First-principles data

Calculations on the band of the Si-H stretch of SiH bonded to three Si (one mode per cell) at the reacting site after the step SiH3* → SiH* + H2(g) (at two bonded surface atoms (Si-SiH3 and Si-H)) on otherwise H-covered Si(110) (1.3 nm² cell) with PBEsol (remark: the product may have lower forms) yield a mean length of the stretching bonds of 1.507 Å.
Calculations on the band of the Si-O stretch of OH bonded to In and Si (mixed with the motion of the slab's own bonds; one mode per cell) at the reacting site after the step O-H* + InMe3 → O-InMe2* + CH4 on α-cristobalite SiO2(101) with 4.9 single silanols per nm² (1.6 nm² cell) with rev-vdW-DF2 (remark: the product may have lower forms) yield a mean length of the stretching bonds of 1.672 Å.